Compound	System	Functional	dNN(Ir–Sb) at q = -2 [Å]	off-center distance of the Ir dopant, charge state -2 [Å]
GaSb-I	Ir substituting for Ga	DD-RSH-CAM	2.48	0.11